{"compound": "ordered Mg₀.₅Zn₀.₅Se", "space_group": "P-4m2", "system": "Pd_Mg center, ordered alloy", "method": "DD-RSH-CAM", "emission FWHM at 300 K for hole capture in charge state -1 [eV]": 0.33}